DFT results

formula, system, theory, remark, ⁷¹Ga QCC (C_Q) [MHz]
amorphous InGaZnO4 generated with a cooling rate of 3 K/ps, "Ga atom (bonded to 4 O; 2.76 Å from the defect) at an O vacancy holding two H (charge 0; as two H on metals; the missing O was bonded to 1 In, 1 Ga and 1 Zn; nearest metals Zn at 2.1 Å, In at 2.1 Å, Zn at 2.7 Å, Ga at 3.0 Å and Ga at 3.1 Å)", HSE06 on r²SCAN geometries, such values missed their lab check; a learned potential made the glass, 29.2